With r²SCAN+rVV10, we obtain for atomic H adsorbed on α-cristobalite SiO2(101) with 4.9 Si-CH3 per nm² (surface concentration 0.61E14 cm-2) (remark: at best metastable, as a reacted form is lower in r2SCAN+rVV10) an E_def(surface) of 0.00 eV, an interaction energy of adsorbate and substrate frozen in their adsorbed geometries of -0.10 eV, a nonlocal correlation contribution to the adsorption energy (dispersion) of -0.04 eV, a zero-point vibrational energy difference upon adsorption of 0.04 eV and a harmonic wavenumber of the highest-frequency adsorbate mode of 262 cm-1.